Calculated properties

Within rev-vdW-DF2, CO on the (111) surface of molybdenum is found to have a ΔZPE_ads of 0.03 eV, a net Bader charge of the adsorbate of -1.14 e, a work function change upon adsorption at one adsorbate per 1.2 nm² of 0.17 eV and an ω$_{max}$ of the adsorbate (harmonic) of 1210 cm^-1.

SiCl(CH$_{3}$)$_{3}$ on the (0001) surface of ruthenium was studied in rev-vdW-DF2, where its ΔZPE_ads equals -0.01 eV, its net Bader charge of the adsorbate equals 0.02 e, its work function change upon adsorption at one adsorbate per 1.02 nm² equals -1.27 eV and its ω$_{max}$ of the adsorbate (harmonic) equals 3032 cm^-1.